Simulation summary

Compound  Space group  Theory  Computed energy band gap [eV]
SnGe8Si3  Pmm2  HSE06  0.67
Ga4Al3As3Sb4  R3m  HSEsol  0.28
Ta6Zn2AlIn3  I4mm  HSE06  0.00
RuMnScSi2  I-4m2  HSE06  0.00